amorphous In-Zn oxide (In:Zn = 5:1), O atom (bonded to 4 In; 1.98 Å from the defect) at an O vacancy holding one H (charge -1; as H on metal; the missing O was bonded to 3 In; nearest metals In at 1.7 Å, In at 2.0 Å, In at 2.3 Å, In at 2.9 Å and Zn at 3.4 Å) / r2SCAN (remark: such values missed their lab check; a learned potential made the glass; the structure isn't a minimum in HSE06; it may ionize in a larger cell; metals trap two of the electrons, and in HSE06 such forms are almost never as stable as charge +1) / oxygen-17 quadrupolar coupling C_Q: -1.89 MHz / quadrupolar asymmetry parameter ηQ: 0.49